At the PBE level, HfZrSi2O8 (space group I-4m2, No. 119) shows a mixing energy relative to ZrSiO4 and HfSiO4 in the I41/amd structure of 0.151 meV atom⁻¹.